DFT results

Q: What does LAK on r2SCAN geometries give for an In atom (with a share of the trapped electrons; neighbours O at 2.10, 2.12 and 2.15 Å; nearest metal Ga at 3.12 Å; 1.69 Å from the defect) at an O vacancy (charge 0; the missing O was bonded to 3 In and 1 Ga; nearest metals In at 1.7 Å, In at 2.2 Å, Ga at 2.2 Å, In at 2.3 Å and Ga at 3.5 Å) in amorphous InGaZnO4 (remark: such values missed their lab check, which had only other elements; a learned potential made the glass; it may ionize in a larger cell)?
A: The quadrupole coupling constant C_Q of ¹¹⁵In is 159 MHz and the EFG asymmetry parameter η is 0.46.